| Compound | Case | Theory | Conduction band minimum below the vacuum level [eV] |
|---|---|---|---|
| B1 YN(001) surface | 9.8 Å thick | HSE06@PBE | 2.5 |